Simulation summary

r2SCAN meta-GGA gives a Si vacancy with added 2 H near the interface of Si4O5N2 on Si(001) (1.0 Å into the Si from interface 1) (remark: one site in one model; includes a wider rearrangement of the stack; not checked against measurements) an energy released on binding 2 free H atoms at constant charge 0 of 6.48 eV, a binding energy of 2 H atoms with respect to free atoms, positive for bound, Fermi level at the Si valence-band edge of 6.30 eV, a binding energy of 2 H atoms with respect to free atoms, positive for bound, Fermi level at the middle of the Si band gap of 6.48 eV and an energy gained on binding 2 isolated hydrogen atoms, Fermi level at the CBM of Si of 6.48 eV. HISS gives defect complex V_O + 2 H near the heterointerface of a monoclinic HfO2(001) film on amorphous SiO2 (distance to interface 1 = 2.5 Å, in m-HfO2) (remark: one site in one model; not checked against measurements) an energy released on binding 2 free H atoms at constant charge +2 of 5.90 eV, an energy released on binding 2 free H atoms at constant charge +1 of 4.99 eV, an energy released on binding 2 free H atoms at constant charge 0 of 5.60 eV, an energy released on binding 2 free H atoms at constant charge -1 of 5.42 eV, an energy released on binding 2 free H atoms at constant charge -2 of 5.86 eV and a binding energy (positive if bound) relative to 2 free H atoms (Fermi level at mid-gap of monoclinic HfO2) of 5.90 eV.